compound	symmetry	system	expt.	method	remark	ionization energy [eV]
trigonal ordered Hg0.5Zn0.5S(11-20)	#156	t_film = 5.9 Å	-	DFT (LDA)	-	5.97
tetragonal Ga2AlPAs2(100)	#119	t_film = 7.9 Å	-	HSE06@PBE	-	5.60
wurtzite Si0.5Ge0.5(11-20)	-	H-terminated 7.8 Å slab	-	DFT-r2SCAN	-	4.90
orthorhombic silver copper sulfide(010)	#63	t_film = 6.7 Å	-	DFT (LDA)	-	5.09
In2AlP3	Imm2	(010) surface, 18.2 Å film	-	DFT-PBEsol	-	5.28
monoclinic LiPS3(110)	#12	t_film = 16.9 Å	-	vdW-DF2	-	6.42
CdHgTe2	R3m	(11-20) surface, 9.4 Å film	-	DFT-HSE06	-	5.60
potassium fluoride	-	(001)-cut slab, thickness ≈ 14 Å, Ag substituted for the outermost K	-	HSE06@PBE	-	7.74
rhombohedral WSTe	#160	2D sheet, number of layers: 1	-	DFT-PBE	doubtful	5.77
orthorhombic ordered Mg0.2Zn0.8S(100)	#44	t_film = 5.7 Å	-	DFT (LDA)	-	6.24
tetragonal ordered Ge0.5Si0.5O2(001)	#113	t_film = 16.7 Å	-	DFT-PBE	-	6.34
vacancy-ordered double perovskite cesium hexabromoplatinate(110)	#225	t_film = 7.5 Å	-	PBE0@PBE	-	7.65
h-magnesium oxide(10-10)	-	t_film = 18.1 Å	MgO (Fm-3m): ionisation energy = 6.7 eV (MIES)	DFT-PBEsol	-	5.25
Sn3Se4S2	-	sheet	-	DFT-PBE	-	6.16
palladium selenite	-	neutral Se vacancy defect (v(Se)) in a sheet, simulation box of 20 atoms	-	DFT-HSE06	doubtful	6.87
orthorhombic ordered Sn0.5Ge0.5O2(010)	#65	t_film = 10.0 Å	-	SCAN	-	7.53
3R-molybdenum diselenide	#160	2D sheet, 2L	-	DFT (LDA)	doubtful	5.31
InAlO3	R3c	(11-20) surface, 7.7 Å film	-	DFT-PBE	-	6.54
orthorhombic Si3Ge2Sn(010)	#44	H-terminated 8.1 Å slab	-	DFT-PBE	-	4.21
hexagonal aluminum monoxycarbide(11-20)	#187	t_film = 10.4 Å	-	DFT-PBE	-	5.24
A-type yttria(0001)	-	t_film = 17.4 Å	-	optB88-vdW	-	6.42
ordered GeTe0.25S0.75	-	2D sheet	-	DFT-PBEsol	-	4.57
trigonal Cd2AsCl(11-20)	#156	t_film = 8.9 Å	-	DFT-PBEsol	-	5.19
ordered Mo0.5W0.5Se2	-	Cr atom occupying a W lattice site (Cr(W)) in a sheet, with 12.5% chromium	-	DFT-PBE	doubtful	5.13
tetragonal PbSn4Se5(110)	#139	t_film = 9.0 Å	-	DFT-PBE	-	4.04
boron phosphide	-	(110)-cut slab, thickness ≈ 11 Å, As substituted for the outermost P	-	DFT-PBE	-	5.23
6H-cadmium iodide	#164	2D sheet, 4L	-	r²SCAN+rVV10	-	6.57
Bi3SbS6	-	neutral Bi vacancy defect (v(Bi)) (site 3 of 3) in a sheet, simulation box of 30 atoms	-	r²SCAN+D4	doubtful	5.66
Na4OBr2	I4/mmm	(001) surface, 7.3 Å film	-	DFT-PBE	-	4.26
rhombohedral BiAlO3(11-20)	#161	t_film = 5.4 Å	-	optB88-vdW	-	4.43
monoclinic InScO3(001)	#12	t_film = 13.1 Å	-	DFT-PBEsol	-	6.50
orthorhombic arsenic nitride	#36	2D sheet, number of layers: 1	-	rev-vdW-DF2	-	5.29